compound  symmetry  functional  result
orthorhombic PaCdBa2S5  Cmc21, No. 36  r2SCAN+rVV10  mean Bader charge on barium atoms 1.49 e; mean Bader charge on cadmium atoms 0.87 e; mean Bader charge on protactinium atoms 2.21 e; mean Bader charge on sulfur atoms -1.21 e
Pb4HgCl8  C2/m  r2SCAN+rVV10  mean Bader charge on lead atoms 1.33 e; mean Bader charge on mercury atoms 0.07 e; mean Bader charge on chlorine atoms -0.67 e
monoclinic Ti5ScC6  C2/m, No. 12  DFT-r2SCAN  mean Bader charge on scandium atoms 1.69 e; mean Bader charge on titanium atoms 1.79 e; mean Bader charge on carbon atoms -1.77 e
orthorhombic PtZr  Pnma, No. 62  DFT-r2SCAN  mean Bader charge on zirconium atoms 1.78 e; mean Bader charge on platinum atoms -1.78 e